compound	case	theory	remark	result
a-InGaZnO$_4$ (cooling rate 270 K/ps)	nearest metal to an H on metal at an O vacancy holding one H (charge +1)	HSE06 ΔSCF on r2SCAN geometries	not checked against measurements; a learned potential made the glass; without the cell's charged background, about 0.2 eV higher per unit of positive charge; some sites include a lasting rearrangement of the glass	lowest Zn 2p binding energy shift among 8 Zn sites with respect to the Zn average in the defect-free film -0.17 eV; Zn 2p core-level binding energy shift relative to the Zn average in the defect-free film (maximum over 8 sites where the atom is Zn) 0.91 eV
am-Ga$_2$O$_3$	O atom (bonded to 3 Ga at 1.85 to 2.02 Å), defect-free, melt-quenched sample 2	LAK on r2SCAN geometries	such values missed their lab check; a learned potential made the glass	¹⁷O quadrupole coupling constant (C_Q) 4.98 MHz
EtOH adsorbed on amorphous Si3N4 with 4.3 NH2 and 4.3 NH per nm²	adsorbed as the whole molecule, 0.86 per square nanometre	RPA+rSE@PBEsol//r2SCAN+rVV10	not checked against measurements; one small patch, and a learned potential made the glass; the surface is metastable, as it has a lower form	E$_{ad}$ (negative values indicate attraction to the surface) -0.79 eV
amorphous SiO$_2$ with a surface OH density of 4.1 nm⁻²	band of the torsion of OH bonded to Si (mixed with the bend of OH bonded to Si; the higher in wavenumber of 2 such; one mode per cell) at the reacting site after the step O-SiHCl2* + H2O → O-SiHCl(OH)* + HCl (earlier: SiHCl3 binds at O-H and loses Cl as HCl), cell area 1.5 nm²	rev-vdW-DF2	such values missed their lab check in r2SCAN+rVV10; one small patch, and a learned potential made the glass; the product may have lower forms	wave number (harmonic) 817 cm⁻¹
NiCl2(10-14)	reaction Ni(NMe2)* + Cl* → Ni vacancy + NiCl(NMe2)(g) at a top Ni atom (originally bonded to 5 Cl), 1.44 nm² cell	RPBE//r2SCAN+rVV10	not checked against measurements	etch product desorption energy 1.09 eV
a-In–Ga–Zn–O with cation ratio In:Ga:Zn = 1:3:2	O atom (bonded to 2 In and 1 Ga at 1.87 to 2.22 Å), defect-free, melt-quenched sample 4	LAK on r2SCAN geometries	such values missed their lab check; a learned potential made the glass	¹⁷O quadrupole coupling constant (C_Q) 5.28 MHz
gas-phase reaction CH3CH2SH + Si(O)(OSiH3)3 → CH2CH2SH + Si(OH)(OSiH3)3	second reactant: a molecular model of a non-bridging oxygen, which is an Si-O radical; surface modeled: silica	PW6B95-D3(BJ)//ωB97X-D3(BJ)	not checked against measurements	298 K activation enthalpy for the doublet channel measured from the separated-reactant asymptote -26.2 kJ mol⁻¹
Si–Cl bond cleavage in SiCl(OH)$_2$-Cl by HF in aqueous solution	3 additional explicit H₂O, etchant at 1 mol L⁻¹, associative reaction path	DLPNO-CCSD(T)/CBS//B3LYP-D4 plus ωB97M-V/SMD solvation	this method missed its lab check	relative Gibbs energy of the pre-reactive complex (25 °C, separated reactants as zero) 21.1 kJ mol⁻¹; free energy of activation from the separated reactants to the first transition state at 25 °C (Si–F bond formation with 2 hydrogen transfers) 54.2 kJ mol⁻¹; Gibbs energy of the addition intermediate at 25 °C measured from the isolated reactants 4.3 kJ mol⁻¹; relative free energy of TS2 at 25 °C (Si-Cl cleavage, separated reactants taken as zero) 6.6 kJ mol⁻¹; Gibbs free energy of the product complex relative to the separated reactants at 25 °C -29.6 kJ mol⁻¹
regular Si-Si bonding site near the interface of Si(001) with Si$_4$O$_5$N$_2$	0.1 Å into the amorphous Si4O5N2 from interface 2, total charge 0, reaction: Si-Si + H2 → Si-H + H-Si	HISS	one path at one site in one model; more than one step, with one saddle converged; not checked against measurements	relative energy of the transition state (zero: separated neutral site and H$_2$ gas molecule) 2.55 eV
aqueous half-reaction [RuF(OH)(H2O)4]²⁺ + e⁻ ⇌ [RuF(OH)(H2O)4]⁺	-	PBE0-D3(BJ)/SMD//B3LYP-D4 with no outer waters and a literature proton hydration energy	the same calculation in ωB97M-V/SMD missed its lab check; the method's mean absolute error on like measurements is 0.38 V	E°_red (vs. SHE) 1.34 V
HF$_2$⁻-induced splitting of the Si–Si linkage in SiH$_2$(SiH$_3$)-SiH$_3$ (a molecular model of silicon) in water with NH$_4$⁺ present	reactants plus 3 explicit H2O, preformed etchant complex conc. 1 M, associative mechanism	DLPNO-CCSD(T)/CBS//B3LYP-D4 plus ωB97M-V/SMD solvation	this method missed its lab check; the change with temperature is unreliable	decadic logarithm of the Eyring–Polanyi rate per bond in s⁻¹ at 80 °C with the pre-formed etchant complex at 1 mol dm⁻³ -4.5
a shorted capacitor of tetragonal (P4mm) PbTiO3 (001) between VO2-ended SrVO3(001) electrodes	17 cation planes thick, ending in PbO, cubic perovskite SrVO3 strained to fit the film, abrupt single-domain model	spin-polarized r2SCAN+rVV10 on geometries relaxed without spin	the same calculation in HSE06 missed its lab check; carriers spilled into the film in r2SCAN+rVV10, so barriers and fields reflect a pinned band edge, not the interface	n-type SBH (polarization away from the interface) 0.81 eV; electron Schottky barrier height with polarization pointing toward the interface -0.45 eV; Φ$_p$ (P pointing away from the interface) 1.18 eV; Φ$_p$ (P pointing toward the interface) 2.44 eV
the gas-phase dissociative ionization e⁻ + ZrCpBr2 → ZrBr2⁺ + Cp + 2 e⁻	-	PBE0-D3(BJ)//ωB97X-D3(BJ)	not checked against measurements	thermochemical threshold at 0 K 11.85 eV
Si(100)-(2×1), with one OH and one H on each dimer, and every OH on the same side of the row	S atom (bonded to 2 Si of the surface) of adsorbed atomic S, coverage 0.85 per nm²	r2SCAN ΔSCF on r2SCAN+rVV10 geometries	not checked against measurements; a bond of the surface opens	E$_B$(S 2p3/2) − E$_B$(S 2p3/2 of S bonded to 2 H in gas-phase H$_2$S) -3.95 eV; S 2p3/2 initial-state shift vs. S bound to 2 H in H$_2$S(g) -0.50 eV; core-hole screening part of the S 2p3/2 CLS relative to S coordinated to 2 H in an isolated H$_2$S molecule -3.45 eV
bare W(110) surface	bis(cyclopentadienyl)dihydridomolybdenum adsorbed, 1.13 nm² supercell	r2SCAN+rVV10	the adsorbed molecule has a nearly broken bond	molecular adsorption energy (negative if bound) -5.46 eV
reaction Ni(CH2CHCH2)(Cp)* → Ni(CH2CHCH2)* + (Cp)* on Ni/Si-terminated NiSi(111) precovered with 13.0 Si per nm²	surface cell area 1.16 nm²	harmonic transition-state theory on RPBE//rev-vdW-DF2	DFT didn't follow the whole path	log10 of the backward rate constant in site⁻¹ s⁻¹ at 300 °C and unit coverages -5.7; base-10 logarithm of the reactive sticking coefficient at 300 °C -15.0
monoclinic (P21/c) ZrO2 with La on 6.25% of the cation sites and Mo on 3.12% of the cation sites	stress-free, one quasi-random Zr29La2MoO64 cell	PBEsol	not checked against measurements	tr(ε$_∞$)/3 5.42
bare Ru(0001)	C atom (in C4H10NSi; bonded to 2 H and C, and to 2 Ru of the surface) of reacted SiH3(NEt2) (split into C4H10NSi (on Ru) and 3 × H (on Ru)), coverage 0.99 per nm²	RPBE ΔSCF on r2SCAN+rVV10 geometries	not checked against measurements; other products may be lower	core-level C 1s binding-energy shift (relative to C bonded to 3 H and C in gaseous SiH3(NEt2), after adding the adsorbate-free surface's work function) -1.53 eV
gas-phase reaction [BH2(OEt)]2 → 2 BH2(OEt)	-	PBE0-D3(BJ)	not checked against measurements	Δ$_{diss}$H(298 K) 54.6 kJ mol⁻¹; molar reaction entropy Δ_rS_m at 298 K and 1 bar 205 J/(mol K)
a-In–Ga–Zn–O with cation ratio In:Ga:Zn = 3:1:2	Ga atom (bonded to 4 O; 3.38 Å from the defect) at an O vacancy holding one H (charge -1; as H on metal; the missing O was bonded to 2 In, 1 Ga and 1 Zn; nearest metals Zn at 1.9 Å, Ga at 2.0 Å, In at 2.1 Å, In at 2.4 Å and Ga at 3.4 Å)	r2SCAN	such values missed their lab check; a learned potential made the glass; it may ionize in a larger cell; metals trap two of the electrons, and in HSE06 such forms are almost never as stable as charge +1	nuclear quadrupole coupling constant C_Q of ⁷¹Ga 18.6 MHz; electric-field-gradient (EFG) asymmetry η 0.86
the reaction CH2NH2* → CH2* + NH2* on Si-terminated NbSi2(10-12)	-	harmonic transition-state theory on RPBE//rev-vdW-DF2	-	lg(k$_{fwd}$/s⁻¹) at 200 °C 2.0; lg(k$_{fwd}$/s⁻¹) at 300 °C 4.1; lg(k$_{fwd}$/s⁻¹) at 400 °C 5.6; log10 of the backward rate constant in site⁻¹ s⁻¹ at 300 °C and unit coverages -4.5
Hf$_{0.5}$Zr$_{0.5}$O$_2$ with niobium on 12.5% of its cation sites and charge-compensating vacancies on 3.12% of its cation sites, in the polar orthorhombic Pca2_1 phase	zero stress, single Zr$_{14}$Hf$_{13}$Nb$_4$O$_{64}$ SQS, single domain, axis 1 ∥ long axis, axis 3 ∥ P (fluorite reference)	r2SCAN+rVV10	not checked against measurements	elastic constant C$_{11}$ 335 GPa; elastic constant C$_{22}$ 349 GPa; elastic constant C$_{33}$ 346 GPa; elastic constant C$_{23}$ 107 GPa; elastic constant C$_{13}$ 88 GPa; elastic constant C$_{12}$ 121 GPa
fluorosilicate glass (SiOF) with 7% F (modelled as Si36F8O68)	reaction Si-F + HBr → Si-Br + HF of one molecule with one Si-F bond, at one 1.59 Å bond picked for a low transition state, with the attacked Si bonded to 1 F and 3 O, and the leaving F to 1 Si	PBE0-D3(BJ) on r2SCAN+rVV10 geometries	the glass is a bond-switching model	calculated supercell bandgap at the Γ point prior to insertion of the molecule 8.41 eV; calculated cell bandgap at the Γ point with the molecule adjacent, prior to reaction 7.20 eV; calculated electronic gap of the cell at k = 0 in the transition state (TS) 7.15 eV; calculated band gap E$_g$ of the simulation cell (Γ point, product) 7.72 eV
wurtzite ZnO	$\mathrm{V_{O}}$–$\mathrm{Cu_{Zn}}$, charge +2, spin 1/2, about Cs symmetry, nucleus: Cu with 3 O at 1.85 to 1.89 Å, part of the defect and with the most spin	HSE06	transition-metal guests' couplings missed their lab check; much of the isotropic part may be the PAW potential's error; the orbital term is left out, and may be large	isotropic hyperfine coupling constant a$_{iso}$ for ⁶³Cu -247 MHz
bare TiN(100) surface	reaction C4H12NSi* + H2 → C4H13NSi + H* at a full inhibitor layer of bis(dimethylamino)dimethylsilane (bound by SiMe2(NMe2)2 → SiC4H12N* + C2H6N*; 1.1 per nm²), 1.78 nm² slab cell, gas phase at 10 Pa	transition-state theory on r2SCAN+rVV10	this method missed its lab check on layers' densities and losses; its electronic state is in doubt; other bonds change too	decadic logarithm of the rate constant for release of the gaseous product from the surface in s⁻¹ at 250 °C 7.8; log10 of the reaction probability per surface collision at 250 °C -25.4
Rh(CH$_2$CHCH$_2$)* → Rh* + CH$_2$CHCH$_2$* on the Rh(211) surface	-	optB88-vdW//rev-vdW-DF2	this method puts whole depositions too far uphill	reaction energy at infinite separation of the adsorbed species -0.18 eV
MoO$_2$Cl + I⁻ channel of DEA to gaseous MoO$_2$ClI	-	CCSD(T)//ωB97X-D3(BJ)	not checked against measurements; some of this molecule's thresholds have a large triples correction	thermochemical threshold at 0 K -0.09 eV
a-InZnO (In:Zn = 1:3)	In atom (neighbours O at 2.10, 2.11, 2.16, 2.19 and 2.20 Å; nearest metal Zn at 2.95 Å), defect-free, melt-quenched sample 1	r2SCAN	not checked against measurements; a learned potential made the glass	initial-state chemical shift of the In 1s binding energy from its mean in the defect-free film 0.10 eV
SiH$_2$N(C(CH$_3$)(NCH(CH$_3$)$_2$))(CH(CH$_3$)$_2$)* → iPr-amd* + SiH$_2$* on the Ni-terminated δ-Ni$_2$Si(100) surface (axes b < a < c)	iPr-amd: N,N'-diisopropylacetamidinate	r2SCAN+rVV10//rev-vdW-DF2	the same calculation in rev-vdW-DF2 missed its lab check	E$_{TS}$ − E$_{IS}$, with the adsorbed reactant as initial state 0.66 eV
F⁻ attack on the germanium model cluster Ge(GeH$_3$)$_2$(OH)-GeH$_3$ with Ge–Ge bond rupture in aqueous solution	explicit solvation by 3 extra waters, 1 molar etchant, direct channel, not via an adduct	ωB97M-V/SMD//B3LYP-D4	this method missed its lab check	electronic energy of the pre-reaction complex with respect to the separated reactants -44.4 kJ mol⁻¹; ΔE$_{el}$(INT, bond cleaved, new group on the central atom) vs. separated reactants 40.2 kJ mol⁻¹; relative electronic energy of TS2 (H transfer, separated reactants as zero) 81.8 kJ mol⁻¹; electronic energy of the exit-channel complex relative to the separated-reactant asymptote 4.6 kJ mol⁻¹
Cl substituting for Rh at the Σ5 (310)[001] symmetric tilt grain boundary in CsCl-type RhAl	one solute atom per 0.84 nm²	r2SCAN	not checked against measurements	change in ideal work of separation per segregant atom, Rice-Wang thermodynamic model, segregant remaining at its as-fractured site (negative if embrittling) -4.21 eV; ΔW$_{sep}$ (solute at its as-cleaved surface site) -0.80 J/m2; energy to transfer the solute from a substitutional site in bulk RhAl to the free-surface site where cleavage leaves it -6.79 eV
MoO$_2$Cl$_2$(ads) on clean Co(0001)	adsorbed as the whole molecule, 1.19 per square nanometre	r2SCAN+rVV10	this method missed its lab check; partly dissociated, with a bond stretched by over 18%; at best metastable, as a reacted form is lower in r2SCAN+rVV10	E$_{ad}$ (negative values indicate attraction to the surface) -2.76 eV